Simulation summary

RhZrHf$_{2}$ in P4/mmm, neutral antisite Hf on the Rh sublattice, 32-site supercell by HSE06 → D(E) averaged from about 0.4 eV below to about 0.4 eV above E$_{F}$ 0.804 states/eV per atom
Al$_{7}$Ga$_{5}$ in C2/m, (100) face, slab thickness = 19.7 Å by MACE-MPA-0 (machine-learned potential) → E$_{surf}$ 0.63 J/m^2
cesium magnesium bromide (CsMgBr3) in P6_3/mmc, no. 194, neutral interstitial bromine, periodic cell with 30 atoms by r²SCAN → max. displacement of host atoms 1.377 Å
ordered Sn$_{0.375}$Ge$_{0.375}$Si$_{0.25}$ in Pm by r²SCAN → unit cell dimension a 7.310 Å, b 4.206 Å, lattice constant c 14.01 Å
Ga$_{2}$In$_{3}$P$_{2}$As$_{3}$ in Imm2, Ge replacing Ga (next to 4 As), 1 in every 6 substituted by HSE06 → theoretical widest band gap in the vicinity of the Fermi level 0.645 eV, theoretical gap between the highest occupied and lowest unoccupied levels 0.000 eV
Pd$_{2}$B in Pnnm, Al replacing B, 1 in every 8 substituted by GGA-PBEsol → D(E) averaged from about 0.4 eV below to about 0.4 eV above E$_{F}$ 0.273 states/eV per atom
SnCdPb$_{2}$Se$_{4}$ in R3m by GGA-PBEsol → ΔE$_{f}$ -0.49 eV/atom
full-Heusler PbPd$_{2}$Dy by HSE06 → D(E) averaged from about 0.4 eV below to about 0.4 eV above E$_{F}$ 1.232 states/eV per atom, spin polarisation of the electronic states near the Fermi level -69.34 %, largest atomic spin magnetic moment 5.029 μB
Al$_{2}$CuPt$_{3}$ in P4/mmm by r2SCAN+SOC → D(E) averaged from about 0.2 eV below to about 0.2 eV above E$_{F}$ 0.300 states/eV per atom
Sc2CoSnO6 in R3 by r2SCAN+rVV10 → largest atomic spin magnetic moment 2.625 μB
copper(I) chromite (CuCrO$_{2}$) in C2/m, neutral interstitial H, 32-atom cell, μ$_{i}$ = μ$_{i}$(pure element) by GGA-PBEsol → energy of formation 0.73 eV
CaNiGe in P4/nmm, (100) surface, 6.2 Å film by HSE06 → D(E) averaged from about 0.2 eV below to about 0.2 eV above E$_{F}$ 0.377 states/eV per atom
Pt$_{6}$Nb$_{2}$TaW$_{3}$ in C2/m by r²SCAN → average distance from Nb to its 12 nearest neighbors 2.814 Å, average distance from Ta to its 12 nearest neighbors 2.814 Å
Sr$_{2}$GeNAs in P2$_{1}$/m by PET-MAD-S 1.6 (machine-learned potential) → atomic volume 23.4 Å^3/atom
IrCuLaGe$_{2}$ in I$\bar{4}$m2, (100) face, slab thickness = 8.3 Å by r²SCAN → average distance from each atom to its closest neighbor 2.539 Å, slab thickness d between the centres of the outermost atoms 6.841 Å, minimum interatomic distance 2.390 Å
sodium rhenate(VII) (NaReO$_{4}$) in I4$_{1}$/a, (001) face, slab thickness = 11.5 Å by r²SCAN → ionization potential (IP) 8.41 eV